BaGe2S5 (space group Fd-3m)
functional: r2SCAN
r2SCAN gap without SOC: 2.65 eV

CCl2F2 (space group Fdd2)
functional: r2SCAN
r2SCAN gap without SOC: 6.00 eV

Ag4(SO4)Te (space group P213)
functional: r2SCAN
r2SCAN gap without SOC: 1.26 eV

C30H16N4 (space group P-1)
functional: r2SCAN
r2SCAN gap without SOC: 0.61 eV

C23H28NO3P (space group P1)
functional: r2SCAN
r2SCAN gap without SOC: 3.58 eV

PbSnH2Cl8 (space group C2/m)
functional: r2SCAN
r2SCAN gap without SOC: 3.26 eV

Sr3ScSb3 (space group P21/c)
functional: r2SCAN
r2SCAN gap without SOC: 1.36 eV

C9H13CuIN9S3 (space group P-1)
functional: r2SCAN
r2SCAN gap without SOC: 1.44 eV